Computed values

formula, theory, remark, "log10 of the rate constant in cm³ molecule⁻¹ s⁻¹ (100 °C, high-pressure limit)", "log10 of the rate constant in cm³ molecule⁻¹ s⁻¹ (200 °C, high-pressure limit)", "log10 of the rate constant in cm³ molecule⁻¹ s⁻¹ (300 °C, high-pressure limit)", "log10 of the rate constant in cm³ molecule⁻¹ s⁻¹ (400 °C, high-pressure limit)"
protonolysis reaction ZrF3I(g) + HI(g) → ZrF2I2(g) + HF(g), transition-state theory with Eckart tunneling on PBE0-D3(BJ)//ωB97X-D3(BJ), the same calculation in ωB97M-V missed its lab check on rates, -17.3, -16.4, -15.8, -15.4